DFT results

At the DFT-HSE06 level, monoclinic OsSbS (space group P2$_{1}$/c) shows a complexity factor of the holes in HSE06 of 3.1, a hole mass in HSE06, in the lightest direction of 0.95 mₑ, a hole mass in HSE06, in the heaviest direction of 2.92 mₑ, a least vertical distance from the holes' band to the next, near its edge, in HSE06 of 0.10 eV, an assured complexity factor of the holes in HSE06 of 1.1 and an assured density-of-states mass of the holes in HSE06 of 1.01 mₑ. According to DFT-HSE06, monoclinic Ga$_{2}$GeS$_{4}$ (space group C2/m) has a complexity factor of the holes in HSE06 of 4.4, a hole mass in HSE06, in the lightest direction of 0.21 mₑ, a hole mass in HSE06, in the heaviest direction of 1.72 mₑ, a least vertical distance from the holes' band to the next, near its edge, in HSE06 of 1.64 eV, an assured complexity factor of the holes in HSE06 of 1.8 and an assured density-of-states mass of the holes in HSE06 of 0.46 mₑ. According to DFT-HSE06, monoclinic Cd$_{2}$Si$_{2}$AsP$_{3}$ (space group C2) has a complexity factor of the holes in HSE06 of 1.1, a hole mass in HSE06, in the lightest direction of 0.22 mₑ, a hole mass in HSE06, in the heaviest direction of 0.79 mₑ, a least vertical distance from the holes' band to the next, near its edge, in HSE06 of 0.21 eV, an assured complexity factor of the holes in HSE06 of 1.0 and an assured density-of-states mass of the holes in HSE06 of 0.40 mₑ. At the DFT-HSE06 level, Cu2SiTe2Se (space group Cmc21) shows a complexity factor of the holes in HSE06 of 1.5, a hole mass in HSE06, in the lightest direction of 0.57 mₑ, a hole mass in HSE06, in the heaviest direction of 1.11 mₑ, a least vertical distance from the holes' band to the next, near its edge, in HSE06 of 0.05 eV, an assured complexity factor of the holes in HSE06 of 1.2 and an assured density-of-states mass of the holes in HSE06 of 0.81 mₑ. At the DFT-HSE06 level, ZnAl2GeN4 (space group Pmn21) shows a complexity factor of the holes in HSE06 of 1.9, a hole mass in HSE06, in the lightest direction of 0.91 mₑ, a hole mass in HSE06, in the heaviest direction of 6.09 mₑ, a least vertical distance from the holes' band to the next, near its edge, in HSE06 of 0.02 eV, an assured complexity factor of the holes in HSE06 of 1.9 and an assured density-of-states mass of the holes in HSE06 of 2.68 mₑ. According to DFT-HSE06, tetragonal Mg$_{2}$SnGeP$_{4}$ (space group I-4) has a complexity factor of the holes in HSE06 of 1.1, a hole mass in HSE06, in the lightest direction of 0.50 mₑ, a hole mass in HSE06, in the heaviest direction of 0.68 mₑ, a least vertical distance from the holes' band to the next, near its edge, in HSE06 of 0.07 eV, an assured complexity factor of the holes in HSE06 of 1.1 and an assured density-of-states mass of the holes in HSE06 of 0.63 mₑ. According to DFT-HSE06, orthorhombic HgCd$_{2}$Se$_{2}$S (space group Cmc2$_{1}$) has a complexity factor of the holes in HSE06 of 1.0, a hole mass in HSE06, in the lightest direction of 0.73 mₑ, a hole mass in HSE06, in the heaviest direction of 1.00 mₑ, a least vertical distance from the holes' band to the next, near its edge, in HSE06 of 0.03 eV, an assured complexity factor of the holes in HSE06 of 1.0 and an assured density-of-states mass of the holes in HSE06 of 0.89 mₑ. At the DFT-HSE06 level, 3C-GeC shows a complexity factor of the holes in HSE06 of 3.4, a hole mass in HSE06, in the lightest direction of 0.57 mₑ, a hole mass in HSE06, in the heaviest direction of 0.57 mₑ, a least vertical distance from the holes' band to the next, near its edge, in HSE06 of 0.00 eV, an assured complexity factor of the holes in HSE06 of 3.4 and an assured density-of-states mass of the holes in HSE06 of 1.28 mₑ. According to DFT-HSE06, gamma-Sn$_{3}$N$_{4}$ has a complexity factor of the holes in HSE06 of 23.5, a hole mass in HSE06, in the lightest direction of 2.11 mₑ, a hole mass in HSE06, in the heaviest direction of 2.11 mₑ, a least vertical distance from the holes' band to the next, near its edge, in HSE06 of 0.00 eV, an assured complexity factor of the holes in HSE06 of 3.5 and an assured density-of-states mass of the holes in HSE06 of 5.46 mₑ. According to DFT-HSE06, monoclinic Cu$_{2}$In$_{2}$TeS$_{3}$ (space group C2) has a complexity factor of the holes in HSE06 of 0.9, a hole mass in HSE06, in the lightest direction of 0.54 mₑ, a hole mass in HSE06, in the heaviest direction of 1.51 mₑ, a least vertical distance from the holes' band to the next, near its edge, in HSE06 of 0.05 eV, an assured complexity factor of the holes in HSE06 of 0.9 and an assured density-of-states mass of the holes in HSE06 of 0.77 mₑ. According to DFT-HSE06, tetragonal MgBeTe$_{2}$ (space group I-42d) has a complexity factor of the holes in HSE06 of 1.1, a hole mass in HSE06, in the lightest direction of 0.58 mₑ, a hole mass in HSE06, in the heaviest direction of 0.65 mₑ, a least vertical distance from the holes' band to the next, near its edge, in HSE06 of 0.01 eV, an assured complexity factor of the holes in HSE06 of 1.1 and an assured density-of-states mass of the holes in HSE06 of 0.68 mₑ. According to DFT-HSE06, BeTe (space group F-43m) has a complexity factor of the holes in HSE06 of 2.2, a hole mass in HSE06, in the lightest direction of 0.38 mₑ, a hole mass in HSE06, in the heaviest direction of 0.38 mₑ, a least vertical distance from the holes' band to the next, near its edge, in HSE06 of 0.00 eV, an assured complexity factor of the holes in HSE06 of 2.2 and an assured density-of-states mass of the holes in HSE06 of 0.64 mₑ. According to DFT-HSE06, ZnIn2GeN4 (space group I-42m) has a complexity factor of the holes in HSE06 of 2.3, a hole mass in HSE06, in the lightest direction of 0.93 mₑ, a hole mass in HSE06, in the heaviest direction of 0.96 mₑ, a least vertical distance from the holes' band to the next, near its edge, in HSE06 of 0.01 eV, an assured complexity factor of the holes in HSE06 of 2.3 and an assured density-of-states mass of the holes in HSE06 of 1.63 mₑ. According to DFT-HSE06, CdAl4Sb4S (space group R3m) has a complexity factor of the holes in HSE06 of 1.7, a hole mass in HSE06, in the lightest direction of 0.20 mₑ, a hole mass in HSE06, in the heaviest direction of 9.39 mₑ, a least vertical distance from the holes' band to the next, near its edge, in HSE06 of 0.21 eV, an assured complexity factor of the holes in HSE06 of 1.7 and an assured density-of-states mass of the holes in HSE06 of 0.42 mₑ. According to DFT-HSE06, FeSi-type RuGe has a complexity factor of the holes in HSE06 of 3.4, a hole mass in HSE06, in the lightest direction of 1.53 mₑ, a hole mass in HSE06, in the heaviest direction of 1.53 mₑ, a least vertical distance from the holes' band to the next, near its edge, in HSE06 of 0.31 eV, an assured complexity factor of the holes in HSE06 of 3.4 and an assured density-of-states mass of the holes in HSE06 of 3.45 mₑ. According to DFT-HSE06, CuAl3P2Se2 (space group P-4m2) has a complexity factor of the holes in HSE06 of 1.3, a hole mass in HSE06, in the lightest direction of 0.89 mₑ, a hole mass in HSE06, in the heaviest direction of 1.84 mₑ, a least vertical distance from the holes' band to the next, near its edge, in HSE06 of 0.04 eV, an assured complexity factor of the holes in HSE06 of 1.3 and an assured density-of-states mass of the holes in HSE06 of 1.30 mₑ.